[revTPSS] tetragonal ordered Ca5Mg0.5Cd0.5 in I4/mmm (remark: doubtful: it includes the strain energy of another functional's geometry): energy of mixing from Ca5Mg and Ca5Cd in the P4/mmm structure = 2.547 meV/atom
[GFN1-xTB (tight binding)] In2Ga3AlN6 in P3m1: shear modulus (Hill average) = 40.68 GPa, Young's modulus (Hill average) = 106.1 GPa, elastic constant C11 = 147.8 GPa, elastic constant C12 = 62.38 GPa, elastic constant C13 = 54.67 GPa, elastic constant C33 = 175.0 GPa